W2Se3Te (space group P21/m)
functional: DFT-HSE06
calculated smallest direct gap: 1.431 eV

wurtzite boron phosphide, (11-20)-oriented surface, 11.2 Å thick layer
functional: DFT-PBE
CBM depth below vacuum: 4.5 eV

KTlCl2 (space group P-3m1), (10-10) surface, 11.2 Å film
functional: PBE+D4
remark: doubtful: it includes the strain energy of another functional's geometry
surface formation energy: 0.2 J m-2

TaWO4 (space group Cmmm), N substituting for O (next to 1 Ta and 2 W), 12.5% N
functional: DFT (LDA)
remark: doubtful: the cells may differ in a second way, such as a distortion that only some of them made, so their differences needn't come from the stated change
electronic density of states near the Fermi level (within about 0.4 eV): 0.361 states/eV per atom

Al2Mo3Ta3C4 (space group P3m1)
functional: DFT-r2SCAN
electronic density of states near the Fermi level (within about 0.4 eV): 0.474 states/eV per atom

diamond cubic Si (space group Fd-3m), (111) surface, 9.4 Å film, hydrogen-capped
functional: rSCAN
E_vac − E_VBM: 5.0 eV

YbBaPBr (space group R3m), (11-20)-oriented surface, 8.9 Å thick layer
functional: DFT-PBE
surface formation energy: 0.6 J m-2

TaNbAsP (space group Imm2), (100) surface, 11.8 Å film
functional: DFT-PBEsol
surface formation energy: 2.7 J m-2

BeGeAs2 (space group P3m1), (11-20) surface, 5.7 Å film
functional: DFT-PBEsol
remark: doubtful
electronic density of states near the Fermi level (within about 0.2 eV): 0.147 states/eV per atom

PbSnSSe, two-dimensional crystal
functional: DFT-PBE
remark: doubtful
E_vac − E_VBM: 4.6 eV

cubic perovskite cesium cadmium fluoride
functional: revPBE+D3
mean atomic volume: 19 Å^3/atom

monoclinic CoGe (space group C2/m), (100) surface, 5.7 Å film
functional: DFT-PBEsol
electronic density of states near the Fermi level (within about 0.2 eV): 0.779 states/eV per atom

tantalum carbide, (110) surface slab, t ≈ 10 Å, outermost Ta atoms replaced with Nb
functional: WC
electronic density of states near the Fermi level (within about 0.2 eV): 0.366 states/eV per atom

Ga3AlN4 (space group P-43m)
functional: DFT-r2SCAN
maximum zone-centre vibrational frequency of the computational cell: 711.7 cm⁻¹
formation energy referenced to the F-43m phases of AlN and GaN: 0.743 meV atom⁻¹

GeSiO4 (space group Cmmm), (010)-oriented surface, 9.2 Å thick layer
functional: DFT-PBE
E_vac − E_VBM: 7.4 eV

SnSi5Ge5C (space group Pm), neutral Cu interstitial, 24 atoms per supercell, pure elements as reference
functional: DFT-PBE
remark: doubtful: it includes the strain energy of another functional's geometry
formation enthalpy: 0.5 eV

CeAlSi (space group I41md), (110) surface, 4.4 Å film
functional: DFT-PBEsol
calculated E_gap: 0.0 eV

SnGe (space group P63mc), Ge-site Sb, 1 of 18 replaced
functional: DFT-r2SCAN
a-axis length: 4.346 angstrom
unit cell dimension c: 7.149 angstrom
avg. dopant–NN distance (4 neighbors): 2.850 angstrom
ΔV/V (per-atom volumes): 1.672 %

MgSr3Se4 (space group Pm-3m)
functional: PET-OMAD-S (machine-learned potential)
remark: doubtful: the cell and its end members may not have kept one structure
formation energy referenced to the Fm-3m phases of MgSe and SrSe: 92.86 meV atom⁻¹

hexagonal cadmium telluride, (10-10)-oriented surface, 12.1 Å thick layer
functional: SevenNet-0+D3(BJ) (machine-learned potential)
surface formation energy: 0.3 J m-2

AuKS (space group Cmcm)
functional: DFT-PBEsol
calculated widest gap in the density of states around E_F: 1.921 eV
calculated HOMO-LUMO energy gap ΔE_HL: 1.921 eV

2H-SiC (space group P63mc), neutral C vacancy, 36-atom cell, Si-rich
functional: DFT-PBE
formation enthalpy: 4.2 eV

MoWN2 (space group P-3m1), W-site vanadium, 1 of 9 replaced
functional: DFT-PBEsol
electronic density of states near the Fermi level (within about 0.4 eV): 0.457 states/eV per atom

α-quartz silica, (0001)-oriented surface, 12.7 Å thick layer
functional: DFT-HSE06
CBM depth below vacuum: 4.2 eV
observed: SiO2 (amorphous): electron affinity 0.9 eV (298 K)